DFT results

Q: What does r²SCAN+rVV10 give for Ga3B3N5As (P3m1) (under 1 GPa pressure)?
A: The volume change is -0.773 %.

Q: What does PBEsol give for BaSnO2S (P4/mmm) (under 3 GPa pressure)?
A: The volume change is -2.871 %.